Calculated properties

Q: What does DFT (PBEsol) give for Li2PdH4 (I4/mmm)?
A: The incompressibility is 33 GPa.